Calculated properties

Task: estimate the PW91 result for RuPdZnPb in P4mm.
Answer: average DOS within approximately ±0.2 eV of the Fermi level 0.423 states/eV per atom and mean Fermi speed 4.844 10⁵ m/s

Task: estimate the DFT (PBEsol) result for a (11-20) slab of MoTaCN in P-6m2 (slab thickness = 9.0 Å).
Answer: average DOS within approximately ±0.2 eV of the Fermi level 0.514 states/eV per atom

Task: estimate the DFT (LDA) result for fcc copper.
Answer: average DOS within approximately ±0.2 eV of the Fermi level 0.299 states/eV per atom and mean Fermi speed 10.93 10⁵ m/s

Q: What does r2SCAN+rVV10 give for a (100) slab of θ-CuAl<sub>2</sub> in I4/mcm (slab thickness = 12.0 Å) (remark: doubtful)?
A: The average DOS within approximately ±0.2 eV of the Fermi level is 0.331 states/eV per atom.

Task: estimate the DFT (PBEsol) result for the (010) surface of VCrAs2 in Pmc21 (18.5 Å film).
Answer: average DOS within approximately ±0.2 eV of the Fermi level 0.728 states/eV per atom

Q: What does DFT (LDA) give for a sheet of SnVS<sub>4</sub> in P2/m (thickness of 2 layers)?
A: The average DOS within approximately ±0.2 eV of the Fermi level is 0.417 states/eV per atom, the spin polarization near E<sub>F</sub> is 46.93 % and the max. atomic spin moment m<sub>s</sub> is 0.648 μB.

Q: What does DFT (PBEsol) give for a (100) slab of tetragonal Ba122 in I4/mmm (slab thickness = 5.9 Å) (remark: doubtful)?
A: The average DOS within approximately ±0.2 eV of the Fermi level is 1.208 states/eV per atom.

Q: What does DFT (r2SCAN) give for ordered InTe<sub>0.5</sub>Se<sub>0.5</sub> in P4/mmm?
A: The average DOS within approximately ±0.2 eV of the Fermi level is 0.395 states/eV per atom and the mean Fermi speed is 9.008 10⁵ m/s.

Q: What does DFT (PBE) give for a (001) slab of B20 AlPd (slab thickness = 9.8 Å)?
A: The average DOS within approximately ±0.2 eV of the Fermi level is 0.326 states/eV per atom.

Q: What does DFT (PBE) give for a (010) slab of MoNbAs<sub>2</sub> in P2<sub>1</sub>/m (slab thickness = 3.5 Å)?
A: The average DOS within approximately ±0.2 eV of the Fermi level is 1.287 states/eV per atom.

Q: What does DFT (PBEsol) give for a (110) film of RuRhAl2 (about 10 Å thick)?
A: The average DOS within approximately ±0.2 eV of the Fermi level is 0.600 states/eV per atom.

Q: What does DFT (PBEsol) give for the (100) surface of TiNbGe2Si2 in C2 (6.5 Å film)?
A: The average DOS within approximately ±0.2 eV of the Fermi level is 0.573 states/eV per atom.

Task: estimate the DFT (r2SCAN) result for a (10-11) slab of GeBi<sub>2</sub>Se<sub>2</sub>Te<sub>2</sub> in R-3m (slab thickness = 7.1 Å).
Answer: average DOS within approximately ±0.2 eV of the Fermi level 0.374 states/eV per atom

Q: What does DFT (r2SCAN) give for the (0001) surface of Mn3Sn in P63/mmc (6.4 Å film)?
A: The average DOS within approximately ±0.2 eV of the Fermi level is 0.894 states/eV per atom, the spin polarization near E<sub>F</sub> is -42.08 % and the max. atomic spin moment m<sub>s</sub> is 3.404 μB.

Task: estimate the DFT (LDA) result for a (101) slab of Pb<sub>2</sub>Pd in I4/mcm (slab thickness = 8.9 Å).
Answer: average DOS within approximately ±0.2 eV of the Fermi level 0.552 states/eV per atom

Task: estimate the PBE+D3(BJ) result for titanium oxybromide in Pmmn.
Answer: average DOS within approximately ±0.2 eV of the Fermi level 0.527 states/eV per atom

Task: estimate the AM05 result for a (11-20) slab of ScBa<sub>2</sub>CAs in P-6m2 (slab thickness = 4.2 Å).
Answer: average DOS within approximately ±0.2 eV of the Fermi level 0.701 states/eV per atom

Task: estimate the DFT (PBEsol) result for the (110) surface of TaTiRu2 in P4/mmm (8.8 Å film).
Answer: average DOS within approximately ±0.2 eV of the Fermi level 0.727 states/eV per atom

Q: What does DFT (PBEsol) give for a (010) slab of Nb<sub>2</sub>Ta<sub>2</sub>HfC<sub>5</sub> in Cm (slab thickness = 8.9 Å) (remark: doubtful)?
A: The average DOS within approximately ±0.2 eV of the Fermi level is 0.300 states/eV per atom.

Task: estimate the DFT (PBE) result for AuPd in P4/nmm (remark: doubtful).
Answer: average DOS within approximately ±0.2 eV of the Fermi level 0.821 states/eV per atom

Q: What does DFT (PBEsol) give for the (111) surface of NiSi2 in Fm-3m (15.6 Å film)?
A: The average DOS within approximately ±0.2 eV of the Fermi level is 0.318 states/eV per atom.

Q: What does DFT (r2SCAN) give for a (100) film of Ti<sub>2</sub>Hf (roughly 7 Å in thickness, corresponding to a {111} face of the cubic parent)?
A: The average DOS within approximately ±0.2 eV of the Fermi level is 1.663 states/eV per atom.

Task: estimate the DFT (r2SCAN) result for a (100) slab of MoTaN in P4/nmm (slab thickness = 4.6 Å).
Answer: average DOS within approximately ±0.2 eV of the Fermi level 0.623 states/eV per atom

Task: estimate the DFT (PBEsol) result for the (110) surface of La2Co3 in Cmce (8.5 Å film).
Answer: average DOS within approximately ±0.2 eV of the Fermi level 1.014 states/eV per atom, spin polarization near E<sub>F</sub> -38.99 % and max. atomic spin moment m<sub>s</sub> 1.113 μB